Simulation summary

O vacancy with added N near the amorphous HfO₂/amorphous InGa₃Zn₂O₈ interface, 0.2 Å into the amorphous HfO2 from interface 1 | HISS (remark: one site in one model; includes a wider rearrangement of the stack; a lower structure may be missing; the passivant doesn't stay bonded at the defect; not checked against measurements) | DFT reaction energy of passivation against N₂ molecules, EF at mid-gap in amorphous InGa₃Zn₂O₈ (negative values exothermic) 0.16 eV | ΔE_pass for NH₃ → passivated defect + 3/2 H₂, EF at midgap of a-InGa₃Zn₂O₈ (negative = exothermic) 1.38 eV
an O vacancy with added N near the interface of amorphous SiO2 on amorphous InGaZnO4 (model 2), 1.2 Å into the amorphous InGaZnO4 from interface 1 | r2SCAN (remark: one site in one model; the defect moves or rebonds away from this site; a nearby site is lower; a lower structure may be missing; not checked against measurements) | DFT reaction energy of passivation against N₂ molecules, EF at mid-gap in amorphous InGaZnO₄ (negative values exothermic) 1.77 eV | ΔE_pass for NH₃ → passivated defect + 3/2 H₂, EF at midgap of a-InGaZnO₄ (negative = exothermic) 2.76 eV
O vacancy with added N near the amorphous HfO₂/amorphous In₂O₃ interface, 1.0 Å into the amorphous HfO2 from interface 1 | r2SCAN (remark: one site in one model; a lower structure may be missing; includes a wider rearrangement of the stack; not checked against measurements) | DFT reaction energy of passivation against N₂ molecules, EF at mid-gap in amorphous In₂O₃ (negative values exothermic) 1.26 eV | ΔE_pass for NH₃ → passivated defect + 3/2 H₂, EF at midgap of a-In₂O₃ (negative = exothermic) 2.25 eV
O vacancy with added N near the interface of amorphous HfO2 on monolayer WSe2, 2.0 Å into the amorphous HfO2 from interface 1 | HSE06+D3(BJ) (remark: one site in one model; the defect moves or rebonds away from this site; includes a wider rearrangement of the stack; a lower structure may be missing; not checked against measurements) | passivation reaction energy (negative if exothermic) exchanging atoms with N2 molecules (Fermi level at mid-gap of monolayer WSe2) -0.65 eV | passivation reaction energy (negative if exothermic) from NH3, releasing 3/2 H2 (Fermi level at mid-gap of monolayer WSe2) 0.47 eV
an O vacancy with added N near the interface of amorphous HfO2 on amorphous In3GaZn2O8, 0.1 Å into the amorphous HfO2 from interface 1 | r2SCAN (remark: one site in one model; a lower structure may be missing; includes a wider rearrangement of the stack; not checked against measurements) | DFT reaction energy of passivation against N₂ molecules, EF at mid-gap in amorphous In₃GaZn₂O₈ (negative values exothermic) 2.89 eV | ΔE_pass for NH₃ → passivated defect + 3/2 H₂, EF at midgap of a-In₃GaZn₂O₈ (negative = exothermic) 3.88 eV
nitrogen-decorated oxygen vacancy close to the a-Al₂O₃/bixbyite-In₂O₃(001) interface, 7.3 Å into the bixbyite In2O3 from interface 1 | HISS (remark: one site in one model; not checked against measurements) | ΔE_rxn of passivation at EF = (Ec + Ev)/2 of bixbyite In₂O₃ (reference: N₂ molecules, negative = exothermic) 3.20 eV | passivation reaction energy (negative if exothermic) from NH3, releasing 3/2 H2 (Fermi level at mid-gap of bixbyite In2O3) 4.43 eV
O vacancy with added N near the amorphous Al₂O₃/amorphous InGaZn₄O₇ interface, 1.9 Å into the amorphous Al2O3 from interface 1 | r2SCAN (remark: one site in one model; a lower structure may be missing; includes a wider rearrangement of the stack; not checked against measurements) | DFT reaction energy of passivation against N₂ molecules, EF at mid-gap in amorphous InGaZn₄O₇ (negative values exothermic) 3.11 eV | ΔE_pass for NH₃ → passivated defect + 3/2 H₂, EF at midgap of a-InGaZn₄O₇ (negative = exothermic) 4.10 eV
O vacancy with added N near the amorphous Al₂O₃/amorphous InGaZnO₄ interface, 0.2 Å into the amorphous InGaZnO4 from interface 1 | HISS (remark: one site in one model; a lower structure may be missing; includes a wider rearrangement of the stack; not checked against measurements) | DFT reaction energy of passivation against N₂ molecules, EF at mid-gap in amorphous InGaZnO₄ (negative values exothermic) 0.96 eV | ΔE_pass for NH₃ → passivated defect + 3/2 H₂, EF at midgap of a-InGaZnO₄ (negative = exothermic) 2.18 eV
an O vacancy with added N near the interface of amorphous Al2O3 on amorphous InGa3Zn2O8, 0.7 Å into the amorphous Al2O3 from interface 1 | HISS (remark: one site in one model; a lower structure may be missing; includes a wider rearrangement of the stack; not checked against measurements) | DFT reaction energy of passivation against N₂ molecules, EF at mid-gap in amorphous InGa₃Zn₂O₈ (negative values exothermic) 3.38 eV | ΔE_pass for NH₃ → passivated defect + 3/2 H₂, EF at midgap of a-InGa₃Zn₂O₈ (negative = exothermic) 4.60 eV
O vacancy with added N near the interface of SiO2 on Si0.5Ge0.5(001) strained to Si, 0.3 Å into the Si0.5Ge0.5 from interface 1 | r2SCAN (remark: one site in one model; not checked against measurements) | energy change upon passivation, with atoms supplied by or released as N₂ molecules and the Fermi energy at the center of the Si₀.₅Ge₀.₅ bandgap (negative when exothermic) -1.65 eV | passivation reaction energy (negative if exothermic) from NH3, releasing 3/2 H2 (Fermi level at mid-gap of Si0.5Ge0.5) -0.66 eV
O vacancy with added N near the amorphous Al₂O₃/amorphous In₃GaZn₂O₈ interface, 0.4 Å into the amorphous In3GaZn2O8 from interface 1 | HISS (remark: one site in one model; a lower structure may be missing; not checked against measurements) | DFT reaction energy of passivation against N₂ molecules, EF at mid-gap in amorphous In₃GaZn₂O₈ (negative values exothermic) 4.76 eV | ΔE_pass for NH₃ → passivated defect + 3/2 H₂, EF at midgap of a-In₃GaZn₂O₈ (negative = exothermic) 5.98 eV
O vacancy with added N near the amorphous HfO₂/amorphous InGaZn₄O₇ interface, 0.9 Å into the amorphous InGaZn4O7 from interface 2 | r2SCAN (remark: one site in one model; includes a wider rearrangement of the stack; not checked against measurements) | DFT reaction energy of passivation against N₂ molecules, EF at mid-gap in amorphous InGaZn₄O₇ (negative values exothermic) -1.31 eV | ΔE_pass for NH₃ → passivated defect + 3/2 H₂, EF at midgap of a-InGaZn₄O₇ (negative = exothermic) -0.33 eV
O vacancy with added N near the interface of SiO2 on Si3N4, 0.2 Å into the amorphous Si3N4 from interface 1 | HSE06 (remark: one site in one model; not checked against measurements) | DFT reaction energy of passivation against N₂ molecules, EF at mid-gap in amorphous Si₃N₄ (negative values exothermic) -1.08 eV | ΔE_pass for NH₃ → passivated defect + 3/2 H₂, EF at midgap of a-Si₃N₄ (negative = exothermic) 0.04 eV